BaPb (space group P6₃/mmc) / SCAN (remark: doubtful) / density of states within about 0.2 eV of the Fermi level 1.046 states/eV per atom / mean Fermi velocity 4.316 10⁵ m/s
ordered Cs₀.₅K₀.₅NaTe (space group P2₁/m) / DFT (r2SCAN) / density 3.452 g/cm³ / mean distance to the nearest neighbour 3.322 Å
Nb₃S₆Se₂V (space group P3m1) / rVV10 / computed band gap 0.00 eV
Al₄CoNi₃ (space group Pmmm), -1% biaxial strain parallel to (100) / MEAM (force field) / energy relative to the unstrained cell 1.482 meV/atom / mean in-plane stress, positive in tension -1.949 GPa